r²SCAN run on Cs2Sr2SbAsO6 (P21) finished: shear elastic modulus = 11 GPa, E-modulus = 31 GPa
r²SCAN run on K₂U₃O₉ (P3̄m1, no. 164) finished: crystal density = 6.75 g/cm³, energy relative to competing phases = 39 meV/atom, E_coh per atom = 6.32 eV per atom, density of states at the Fermi energy = 0.94 per eV per atom